DFT results

r2SCAN+rVV10 gives hexagonal InGaO3(10-10) with an orthorhombic SrGa2Te4(010) overlayer a work of separation of 0.57 J/m², a shortest distance across of 2.51 Å and an interface dipole of -0.42 eV.